Simulation summary

crystal; symmetry; method; formation energy from the elements [eV per atom]
AgAl; R-3m; PET-OMat-S (machine-learned potential); -0.05